First-principles data

protonolysis reaction SiI₂(CH₃)₂(g) + HI(g) → SiI₃CH₃(g) + CH₄(g) | ωB97M-V//ωB97X-D3(BJ) | reaction enthalpy at 298 K: -64.4 kJ/mol | Gibbs energy of reaction at 100 °C and 1 bar: -59.4 kJ/mol | Gibbs energy of reaction at 200 °C and 1 bar: -57.3 kJ/mol | Gibbs energy of reaction at 300 °C and 1 bar: -55.1 kJ/mol | Gibbs energy of reaction at 400 °C and 1 bar: -52.5 kJ/mol
gas-phase reaction CH3C(CH3)NCHCH2 → CH3C(CH3)NH + C2H2 | optB88-vdW//PBE0-D3(BJ) (remark: not checked against measurements) | reaction enthalpy at 298 K: 156.4 kJ/mol